Calculated properties

DFT-r2SCAN predicts that Sr3CaHgSi in P21/m has a net spin moment of 0.00 μ_B/atom.
HSEsol gives Ga$_{3}$AsP$_{3}$H$_{3}$ in Cmc2$_{1}$, #36 a volume per atom of 17.1 A^3/atom.